formula, symmetry, system, method, remark, "Eb,p (classical, CC diagram, q = -1 before capture) [eV]", Marcus barrier height for hole trapping at the defect with charge -1 [eV]
monoclinic HfO2, P21/c, "interstitial N, net spin 1 μB at charge 0 and 0 μB at charge -1", DD-r2SCAN, "the host also self-traps holes; such barriers missed their lab check, and real ones can be far lower", 0.63, 0.27